DFT results

r2SCAN meta-GGA run on monoclinic Cr5CsSe8 (C2/m, No. 12), T = 600 K finished: κ_L along a in a single 100 nm grain = 1.0 W/(m K), phonon thermal conductivity in the b direction inside one 100 nm grain = 2.5 W/(m K), c-axis lattice thermal conductivity of a single 100 nm grain = 0.79 W/(m K)
r2SCAN meta-GGA run on tetragonal Ru2BaP2 (I4/mmm, No. 139) finished: V/N = 19.9 Å³/atom
r2SCAN meta-GGA run on DyPdBi (F-43m) finished: per-axis rms displacement of Dy atoms from equilibrium at 0 K = 0.033 Å, per-axis rms displacement of Pd atoms from equilibrium at 0 K = 0.039 Å, per-axis rms displacement of Bi atoms from equilibrium at 0 K = 0.031 Å
r2SCAN meta-GGA run on triclinic W2ZnLi2O8 (P-1, No. 2), T = 300 K finished: κ_L,a = 3.5 W/(m K), lattice contribution to the b-axis thermal conductivity = 2.9 W/(m K), lattice part of the thermal conductivity along c = 3.0 W/(m K)